DFT results

compound	symmetry	system	method	remark	result
CaAuCd	Pnma, No. 62	c > a > b	r2SCAN	-	lattice parameter a 7.363 Å; length of lattice vector b 4.359 Å; cell parameter along the c axis 8.795 Å
gas-phase abstraction Pt(MeCp)(CH3)3 + OH → Pt(cyclo[C(CH2)CHCHCHCH])(CH3)3 + H2O	-	-	r²SCAN-D4//ωB97X-D3(BJ)	the same calculation in ωB97M-V missed its lab check on transition metals' reaction enthalpies	ΔrH(298 K) -117.6 kJ mol⁻¹